Simulation summary

## zinc-blende gallium arsenide, vacancy–nitrogen defect pair (Vac_As–N_As), charge state +1, C1 symmetry
HSE06 at r2SCAN's lattice results
remark: the cell may be too small
bond length N-Ga (the shortest at the defect, 64-site cell, one k-point): 1.961 Å

## clean GaN(10-10) surface, surface N atom (bonded to 3 Ga, and to C of the adsorbate; 0.1 Å above the adsorbate-free surface's top heavy atom) beside reacted hexafluoroacetylacetone (enol) (split into C5HF6O2 (on Ga and N) and H (on N)), at a coverage of 1.01/nm²
r2SCAN+rVV10 results
remark: other products may be lower
bond length N-Ga: 1.98 Å
bond length N-C (to the adsorbate): 1.53 Å